Calculated properties

- Li5Mg5Ga2 (space group No. 12): DFT (r2SCAN) ρ 2.19 g/cc, energy above the lowest-energy combination of other phases 46 meV atom⁻¹, cohesive energy 1.98 eV atom⁻¹, DOS(EF) 0.27 per eV per atom
- GdYO3 (space group R-3): DFT (r2SCAN) ρ 6.54 g/cc, cohesive energy 7.08 eV atom⁻¹
- wurtzite BeTe (space group P63mc): DFT (r2SCAN) ρ 5.01 g/cc, cohesive energy 3.49 eV atom⁻¹ [observed: BeTe (F-43m): cohesive energy 661 kJ/mol (heats of formation); BeTe (zincblende, F-43m): density 5.09 g/cm³ (calculated (X-ray) density)]
- MoReSi2 (space group No. 99): DFT (r2SCAN) ρ 10.35 g/cc, energy above the lowest-energy combination of other phases 32 meV atom⁻¹, cohesive energy 5.94 eV atom⁻¹, DOS(EF) 0.28 per eV per atom
- Li6Mg2SnS6 (space group No. 148): DFT (r2SCAN) ρ 2.57 g/cc, energy above the lowest-energy combination of other phases 62 meV atom⁻¹, cohesive energy 3.62 eV atom⁻¹
- Li2In3Ge3 (space group No. 185): DFT (PBEsol) ρ 5.35 g/cc, energy above the lowest-energy combination of other phases 78 meV atom⁻¹, DOS(EF) 0.26 per eV per atom
- Hf3TeSe2 (space group No. 189): r²SCAN+rVV10 ρ 11.10 g/cc, energy above the lowest-energy combination of other phases 29 meV atom⁻¹, cohesive energy 5.82 eV atom⁻¹, DOS(EF) 0.08 per eV per atom
- neodymium(III) nitride (space group No. 160): optB86b-vdW ρ 7.75 g/cc, energy above the lowest-energy combination of other phases -247 meV atom⁻¹ [observed: NdN (Fm-3m): density 7.7 g/cm³ (X-ray density)]
- Pa2Fe3Co (space group No. 166): DFT (r2SCAN) ρ 12.50 g/cc, energy above the lowest-energy combination of other phases 32 meV atom⁻¹, cohesive energy 5.31 eV atom⁻¹, DOS(EF) 1.06 per eV per atom
- Sr3Cr2Si3O12 (space group No. 230): r²SCAN+U ρ 4.58 g/cc, energy above the lowest-energy combination of other phases 42 meV atom⁻¹
- Sr4Au2BiAs (space group No. 123): r²SCAN+rVV10 ρ 7.38 g/cc, energy above the lowest-energy combination of other phases 44 meV atom⁻¹, cohesive energy 3.64 eV atom⁻¹
- Al6Si6B7N7Se6 (space group No. 143): r²SCAN+rVV10 ρ 2.91 g/cc